Crystal; Symmetry; Theory; Result
orthorhombic NaAgSnCl4; No. 74; r2SCAN+rVV10; "electron effective mass for density of states calculations 1.3 mₑ; 300 K effective density of conduction-band states N_C 3.7e+19 per cm³; energy offset of the second conduction band from the first 0.69 eV; effective hole mass 2.4 mₑ; density of states effective mass of holes 5.8 mₑ; valence-band effective DOS at 300 K 3.5e+20 per cm³"
monoclinic Ba2Rh2Sn2N; No. 12; r2SCAN meta-GGA; "ε″ (interband, 0.5 eV) 30; ε″ (interband, 0.75 eV) 19; ε″ (interband, 1 eV) 14; ε″ (interband, 1.25 eV) 16; ε″ (interband, 1.5 eV) 14; ε″ (interband, 2 eV) 11"
Na3Y2PuS6; C2/m; r2SCAN meta-GGA; local magnetic moment on Pu 4.72 Bohr magnetons
rhombohedral La4Ir2Se; No. 166; r2SCAN+rVV10; "electron occupation of the 4p subshell per selenium atom 4.6; DOS-weighted average of E − E_F over occupied Se 4p states -3.57 eV"
orthorhombic Zr5Zn3; No. 65; r2SCAN meta-GGA; ρ × λ (worst axis) 23.1 ×10⁻¹⁶ Ω m²
orthorhombic LiMgInO3; No. 44; r2SCAN meta-GGA; "energy above the ground-state hull 14 meV per atom; cohesive energy 4.65 eV per atom; theoretical density 5.25 g/cc"
cubic AgTe2; No. 205; r2SCAN+rVV10; E_form 0.0 eV per atom
Co4RhPt3; C2/m; r2SCAN meta-GGA; electronic density of states at the Fermi level N(E_F) 0.68 per eV per atom
hexagonal La2CuAl3; No. 194; r2SCAN meta-GGA; "electron occupation of the 5d subshell per lanthanum atom 2.5; DOS-weighted average of E − E_F over occupied La 5d states -2.00 eV; electron occupation of the 4f subshell per lanthanum atom 0.2; DOS-weighted average of E − E_F over occupied La 4f states -1.32 eV; electron occupation of the 3d subshell per copper atom 9.7; DOS-weighted average of E − E_F over occupied Cu 3d states -3.10 eV"
monoclinic Ca3Hf2NbN6; No. 12; r2SCAN meta-GGA; "Ca 3d partial density of states at the Fermi level per eV per Ca atom 0.15; Hf 5d partial density of states at the Fermi level per eV per Hf atom 0.21; Nb 4d partial density of states at the Fermi level per eV per Nb atom 0.65; N 2p partial density of states at the Fermi level per eV per N atom 0.066"
triclinic Np2O5Cl4; No. 2; r2SCAN with spin–orbit coupling; "VB spin splitting 0.00 meV; valence-band spin-splitting strength α_v 0.00 eV Å; conduction band spin-splitting energy 0.00 meV; conduction-band spin-splitting constant α 0.00 eV Å"
tetragonal Mg3Cu2; No. 127; r2SCAN meta-GGA; electronic density of states at the Fermi level N(E_F) 0.26 per eV per atom
tetragonal ordered Ba0.5Ca0.5S; No. 129; r2SCAN+rVV10; "mean Bader basin volume V_Bader of Ba 26.1 Å³; mean Bader basin volume V_Bader of Ca 14.7 Å³; mean Bader basin volume V_Bader of S 35.9 Å³"
Rb2K(CO3)2; C2/m; r2SCAN meta-GGA; "saturation magnetic polarisation J_s 0.063 T; degree of spin polarisation at the Fermi energy -100 %"
Fe4Ni7Rh; P-1; r2SCAN meta-GGA; "avg. Bader charge (Fe) 0.42 e; avg. Bader charge (Ni) -0.16 e; avg. Bader charge (Rh) -0.56 e"
hexagonal SrBi; No. 194; r2SCAN+rVV10; "λ_dip (reflectance) 620 nm; dip reflectivity R_dip 33 %"
orthorhombic ScNbSb; No. 62; r2SCAN meta-GGA; E_form -0.7 eV per atom
cubic Ba2YSnO6; No. 225; r2SCAN meta-GGA; cell volume per atom 16 A^3/atom
monoclinic Sc4In5Al2; No. 10; r2SCAN meta-GGA; "mean Bader basin volume V_Bader of Sc 13.1 Å³; mean Bader basin volume V_Bader of In 28.1 Å³; mean Bader basin volume V_Bader of Al 21.9 Å³"
orthorhombic ScCu5Al7; No. 44; r2SCAN meta-GGA; ρ × λ (worst axis) 24.1 ×10⁻¹⁶ Ω m²
Pu2AsS; R-3m; r2SCAN meta-GGA; electronic density of states at the Fermi level N(E_F) 1.69 per eV per atom
MgIrPdZn; Pmmm; r2SCAN meta-GGA; "ε″ (interband, 0.5 eV) 14; ε″ (interband, 0.75 eV) 18; ε″ (interband, 1 eV) 18; ε″ (interband, 1.25 eV) 22; ε″ (interband, 1.5 eV) 28; ε″ (interband, 2 eV) 20"
trigonal SrCaCu2Ga2; No. 164; r2SCAN meta-GGA; "stiffness coefficient c11 90.2 GPa; stiffness coefficient c12 54.6 GPa; stiffness coefficient c13 42.0 GPa; stiffness coefficient c33 45.2 GPa; stiffness coefficient c44 27.6 GPa; stiffness coefficient c14 1.2 GPa"
Ba2UN3; Cmme; r2SCAN meta-GGA; "electron occupation of the 2p subshell per nitrogen atom 4.0; DOS-weighted average of E − E_VBM over occupied N 2p states -2.80 eV"